compound	system	functional	remark	ML thickness (top atom of uncoated substrate to top atom of film, leaving out H) [Å]
TiO2 (anatase, (101) surface, no adsorbates)	ordered monolayer of the thiol C7H8S (R-SH → RS* + H*, R = benzyl, H* on a surface anion), packing density 3.45 molecules/nm², 2 per supercell	rev-vdW-DF2	this kind of calculation missed its lab check; protons moved, so the layer isn't quite the equation's product	5.7
Si(111), with one H on each top Si atom	ordered monolayer of the alkene C9H10 (Si-H* + R-CH=CH2 → Si-CH2CH2R*, R = benzyl), 3.91 molecules per nm², 2 per cell	rev-vdW-DF2	this kind of calculation missed its lab check	7.3
bare Ag(111)	ordered monolayer of the thiol C7H8S (R-SH → RS* + ½ H2, R = benzyl), 3.47 molecules per nm², 1 per cell	rev-vdW-DF2	this kind of calculation missed its lab check; without the metal adatoms that real thiolates bind	5.9
bare Pt(111)	ordered monolayer of the carboxylic acid C7H5F9O2 (R-COOH → RCOO* + ½ H2, R = 1H,1H,2H,2H-perfluorohexyl), 3.75 molecules per nm², 1 per cell	rev-vdW-DF2	this kind of calculation missed its lab check	10.3